Calculated properties

r²SCAN+rVV10 run on non-polar orthorhombic (Pbcn) HfO2 with Al on 12.5% of the cation sites, Si on 6.25% of the cation sites and compensating vacancies on 3.12% of the O sites, stress-free, one quasi-random Hf26Al4Si2O62 cell (remark: not checked against measurements) finished: short lattice constant of the pseudocubic cell = 4.885 angstrom, median of the three pseudocubic lattice parameters = 5.078 angstrom, max(apc, bpc, cpc) = 5.490 angstrom
LDA run on antiferroelectric orthorhombic (Pbca) HfO2 doped with nitrogen at 3.12% of the anion sites and compensated by vacancies at 1.56% of the oxygen sites, in-plane lattice fixed to that of the (001)-oriented polar phase under -2% biaxial strain, own lowest-energy orientation, Hf32O61N2 supercell (remark: not checked against measurements) finished: short lattice constant of the pseudocubic cell = 4.880 angstrom, median of the three pseudocubic lattice parameters = 5.075 angstrom, max(apc, bpc, cpc) = 5.187 angstrom
PBEsol run on monoclinic P21/c ZrO2 with 12.5% cation-site Ga doping and 3.12% of O sites vacant for charge compensation, εxx = εyy = 0% referred to the polar phase's (111) plane, this phase's own lowest-energy orientation, one SQS realization, Zr28Ga4O62 (remark: not checked against measurements; the monoclinic phase is strongly distorted) finished: short lattice constant of the pseudocubic cell = 5.072 angstrom, median of the three pseudocubic lattice parameters = 5.155 angstrom, max(apc, bpc, cpc) = 5.401 angstrom
LDA run on La/Nb-codoped ZrO2 in the antipolar Pbca phase, 6.25 cation% La and 6.25 cation% Nb, εxx = εyy = 0% referred to the polar phase's (001) plane, this phase's own lowest-energy orientation, one SQS realization, Zr28La2Nb2O64 (remark: not checked against measurements) finished: short lattice constant of the pseudocubic cell = 5.023 angstrom, median of the three pseudocubic lattice parameters = 5.052 angstrom, max(apc, bpc, cpc) = 5.231 angstrom
r²SCAN+rVV10 run on nonpolar Pbcn phase of Hf0.5Zr0.5O2 with 3.12% cation-site La and 1.56% anion-site F substitution, no applied stress, one SQS realization with cell contents Zr16Hf15LaO63F (remark: not checked against measurements) finished: short lattice constant of the pseudocubic cell = 4.986 angstrom, median of the three pseudocubic lattice parameters = 5.213 angstrom, max(apc, bpc, cpc) = 5.688 angstrom
PBEsol run on Ba/W-codoped ZrO2 in the antipolar Pbca phase, 3.12 cation% Ba and 3.12 cation% W, no applied stress, one SQS realization with cell contents Zr30BaWO64 (remark: not checked against measurements) finished: short lattice constant of the pseudocubic cell = 5.042 angstrom, median of the three pseudocubic lattice parameters = 5.092 angstrom, max(apc, bpc, cpc) = 5.261 angstrom
r2SCAN run on monoclinic (P21/c) ZrO2 with Al on 3.12% of the cation sites and V on 3.12% of the cation sites, stress-free, one quasi-random Zr30AlVO64 cell (remark: not checked against measurements) finished: short lattice constant of the pseudocubic cell = 5.141 angstrom, median of the three pseudocubic lattice parameters = 5.166 angstrom, max(apc, bpc, cpc) = 5.358 angstrom
r²SCAN+rVV10 run on tetragonal P42/nmc Hf0.5Zr0.5O2 with C occupying 3.12% of anion sites and compensating V_O on 3.12% of O sites, no applied stress, one SQS realization with cell contents Hf16Zr16C2O60 (remark: not checked against measurements) finished: short lattice constant of the pseudocubic cell = 5.081 angstrom, median of the three pseudocubic lattice parameters = 5.085 angstrom, max(apc, bpc, cpc) = 5.142 angstrom
LDA run on Sr/W-codoped Hf0.5Zr0.5O2 in the antipolar Pbca phase, 3.12 cation% Sr and 3.12 cation% W, no applied stress, one SQS realization with cell contents Hf15Zr15SrWO64 (remark: not checked against measurements) finished: short lattice constant of the pseudocubic cell = 4.980 angstrom, median of the three pseudocubic lattice parameters = 5.029 angstrom, max(apc, bpc, cpc) = 5.199 angstrom
LDA run on t-phase ZrO2 (space group P42/nmc) with 3.12 cation% La and 3.12 cation% V, no applied stress, one SQS realization with cell contents Zr30LaVO64 (remark: not checked against measurements) finished: short lattice constant of the pseudocubic cell = 5.048 angstrom, median of the three pseudocubic lattice parameters = 5.065 angstrom, max(apc, bpc, cpc) = 5.105 angstrom
r²SCAN+rVV10 run on ZrO2 + 6.25 at.% Lu (cation basis), orthorhombic Pbca, antipolar, with 1.56% of O sites empty to balance the dopant charge, εxx = εyy = -2% referred to the polar phase's (111) plane, this phase's own lowest-energy orientation, one SQS realization, Zr30Lu2O63 (remark: not checked against measurements) finished: short lattice constant of the pseudocubic cell = 5.009 angstrom, median of the three pseudocubic lattice parameters = 5.075 angstrom, max(apc, bpc, cpc) = 5.227 angstrom
r²SCAN+rVV10 run on ZrO2 + 12.5 at.% Tm (cation basis), orthorhombic Pbca, antipolar, with 3.12% of O sites empty to balance the dopant charge, no applied stress, one SQS realization with cell contents Zr28Tm4O62 (remark: not checked against measurements) finished: short lattice constant of the pseudocubic cell = 5.087 angstrom, median of the three pseudocubic lattice parameters = 5.130 angstrom, max(apc, bpc, cpc) = 5.255 angstrom